First-principles data

crystal	symmetry	system	functional	remark	result
clean a-HfO2 surface	-	reaction [C4H9S]* + MoO2Cl2 → Cl* + [C4H9S]MoO2Cl at a full inhibitor layer of butanethiol (bound by BuSH → C4H9S* + H*; 0.8 per nm²), surface cell area 1.19 nm², p = 10 Pa	transition-state theory on HSE06-D3(BJ)//r2SCAN+rVV10	not checked against measurements; an unconfirmed saddle; in the adsorbed product the ligand only bridges to the surface; one patch of a glass that a learned potential made; with estimated vibrations	log10 of net reaction events per site per second at 250 °C, disregarding competing reactions -2.7; log10 of net reaction events per site per second at 400 °C, disregarding competing reactions 2.1; log10 of net reaction events per site per second at 550 °C, disregarding competing reactions 3.9
rhombohedral ZnInGaO4	R3m	silicon incorporated on the oxygen sublattice (SiO), Wyckoff 3a site, coordinated by 1 Zn and 3 In, mean neighbour distance 2.13 Å	r2SCAN	-	r_min(Si–O), charge state q = +6 1.62 Å; Si off-site displacement, q = +6 2.36 Å; r_min(Si–O), charge state q = +4 1.62 Å; Si off-site displacement, q = +4 3.10 Å
zinc-blende ZnS	F-43m	complex of a hydrogen interstitial defect and a vacant sulfur site (H_i–Va_S), lowest formation energy configuration for each q	HSE06	not checked against measurements	variation in defect formation energy with Fermi level at the top of the valence band, charge state +1, isotropic volume change of -1.5% 15 meV; variation in defect formation energy with Fermi level at the top of the valence band, charge state +1, isotropic volume change of +1.5% -23 meV; change in defect formation energy at -2% biaxial strain in the (001) plane, most favorable orientation, charge state +1, Fermi level at the VBM -11 meV; change in defect formation energy at +2% biaxial strain in the (001) plane, most favorable orientation, charge state +1, Fermi level at the VBM 23 meV; change in defect formation energy at -1% strain under uniaxial stress along [110] for charge state +1, most favorable orientation, Fermi level at the VBM -4 meV; change in defect formation energy at +1% strain under uniaxial stress along [110] for charge state +1, most favorable orientation, Fermi level at the VBM 2 meV
gas-phase oxidative addition Ru(CH3)Cp(CO) + Si2H6 → Ru(SiH3)2(CH3)Cp(CO)	-	-	ωB97M-V//ωB97X-D3(BJ)	this method missed its lab check on transition metals' reaction enthalpies	298 K reaction enthalpy -188.5 kJ/mol; reaction Gibbs free energy (T = 100 °C, p = 1 bar) -114.5 kJ/mol; reaction Gibbs free energy (T = 200 °C, p = 1 bar) -94.4 kJ/mol; reaction Gibbs free energy (T = 300 °C, p = 1 bar) -74.4 kJ/mol; reaction Gibbs free energy (T = 400 °C, p = 1 bar) -54.5 kJ/mol
bare RuAl(110)	-	Cl atom (in Cl4Ta; bonded to Ta; one of 2 alike) of reacted TaCl5 (split into Cl4Ta (on Al and Ru) and Cl (on Al and Ru)), coverage 1.00 per nm²	r2SCAN on r2SCAN+rVV10 geometries	other products may be lower	Q_Bader of Cl (ground state) -0.57 e; atoms-in-molecules (AIM) charge on Cl with the core vacancy present and its charge counted 0.03 e; adsorbate Bader electron gain in the core-hole state (overstates charge transfer) 0.76
gas-phase reaction Ir(acac)3 → Ir(acac)2 + acac	-	acac: acetylacetonate	ωB97M(2)//PBE0-D3(BJ)	not checked against measurements	ΔH_298K of reaction 330.1 kJ/mol
NiSi2	-	B-steps, running along a close-packed direction with triangular microfacets, on the (111) surface, C1 (fluorite), unreconstructed, vicinal plane: (553), terrace: 14.3 Å wide with a complete Si-Ni-Si top layer, step: one layer high and stoichiometric, edge: most stable in PBEsol at the centre of the chemical potential window, lowest coordination number: 6 (Ni), site: Ni with coordination number 6 within 2.80 Å	PBEsol	-	displacement u⊥ from the bulk lattice site (normal to the vicinal plane, positive outwards) -0.19 Å; average relative bond-length change Δd/d_bulk -1.8 %; centre of the occupied d band (εd − EF) -2.95 eV
clean Cu(111) surface	-	tricarbonyl(trimethylenemethane)ruthenium adsorbed on a full inhibitor layer of 1-hexyne (bound by BuCCH → C6H9* + ½ H2; 6.1 per nm²), surface cell area 1.48 nm², p = 10 Pa	transition-state theory on r2SCAN+rVV10	not checked against measurements; with estimated vibrations	log10 of the equilibrium fractional coverage by the intact molecule at 250 °C, ignoring reactions -11.5
clean TiN(100)	-	surface Ti atom (bonded to 5 N, and to C of the adsorbate; 0.1 Å below the adsorbate-free surface's top heavy atom) beside reacted SiMe3Cl (split into C3H9Si (on N and Ti) and Cl (on Ti)), θ = 0.86 nm⁻²	PBEsol ΔSCF on r2SCAN+rVV10 geometries	its lab check passed, but had no case like this; its calibration, in a metal, may not carry over; other products may be lower	EB(Ti 2p3/2) (EF = 0, calibrated to one experimental line) 454.72 eV
amorphous In-Ga-Zn oxide (In:Ga:Zn = 1:3:6)	-	Zn atom (bonded to 4 O; 2.55 Å from the defect) at interstitial H (charge -1; as H on metal; nearest metals Ga at 1.6 Å, Zn at 1.9 Å, Zn at 2.6 Å, Ga at 2.7 Å and Ga at 3.1 Å)	HSE06 on r2SCAN geometries	such values missed their lab check; a learned potential made the glass; usually not the lowest form at this charge	⁶⁷Zn NQCC (C_Q) -18.4 MHz
Si dangling bond back-bonded to two Si and one O near the SiO2/Si(001) interface	-	1.2 Å into the Si from interface 1, total charge 0, reaction: Si• + NH3 → Si-NH2 + H	HISS + transition-state theory with a kT/h prefactor	one path at one site in one model; the released atom ends up bonded, not free; an end point may not be fully relaxed; more than one step, with one saddle converged; not checked against measurements	log10 of the ZPE-corrected forward rate constant in s⁻¹ at 125 °C 8.0; log10 of the ZPE-corrected forward rate constant in s⁻¹ at 400 °C 10.2
formation of Al(Me-amd)(CH3)* and CH3* from Al(Me-amd)(CH3)2* at the Al/Rh-terminated (110) surface of RhAl	-	Me-amd: N,N'-dimethylacetamidinate	harmonic transition-state theory on optB88-vdW//rev-vdW-DF2	the same calculation in rev-vdW-DF2 missed its lab check on barriers	log10 k_fwd (s⁻¹) at 200 °C 10.2; log10 k_fwd (s⁻¹) at 300 °C 10.6; log10 k_fwd (s⁻¹) at 400 °C 10.9; 300 °C reverse rate constant per site at unit coverages, log10(k/s⁻¹) 6.8; log10 of the probability of reaction per surface impingement from the gas at 300 °C 0.0
clean Pt(111) surface	-	reaction HfCp2Cl2 → Hf(C5H5)Cl2* + C5H5* (HfCp2Cl2 = dichlorobis(cyclopentadienyl)hafnium), slab cell with a surface area of 1.07 nm²	r2SCAN+rVV10	this method missed its lab check on barriers; a lower, reacted state exists; its electronic state is in doubt; the saddle covers only part of the step; the saddle may be that of another motion	reaction barrier from the adsorbed state 0.47 eV
methylated amorphous SiO2 (a model of SiOCH), with 2.8 Si-CH3 and 1.4 OH per nm²	-	reaction O-H* + SiH3(NSi2H6) → O-SiH2(NSi2H6)* + H2, 1.45 nm² cell	r2SCAN+rVV10	one patch of a glass that a learned potential made; the slab may have a lower form	H-H separation at the saddle point (bond formed in the reaction) 1.23 Å; dTS(Si–O) of the bond formed in the reaction 1.85 Å; O–H separation at the saddle point for the bond that breaks 1.08 Å; Si–H separation at the saddle point for the bond that breaks 1.70 Å; lower bound on the magnitude of the imaginary vibrational frequency at the transition state 987 cm-1
a Si dangling bond (backed by two N and one O) near the interface of Si4O5N2 on Si(001)	-	4.1 Å into the amorphous Si4O5N2 from interface 1, total charge 0, reaction: Si-H → bare Si + H on a nearby anion	HSE06 + transition-state theory with a kT/h prefactor	one path at one site in one model; an end point may not be fully relaxed; more than one step, with one saddle converged; not checked against measurements	log10(k_reverse [s⁻¹]) at 125 °C, incl. ZPE -3.3; log10(k_reverse [s⁻¹]) at 400 °C, incl. ZPE 3.5
the gas-phase dissociation ZrCl3(NHMe) → ZrCl3 + NHMe	-	-	PBE0-D3(BJ)//ωB97X-D3(BJ)	not checked against measurements	0 K bond dissociation energy 3.94 eV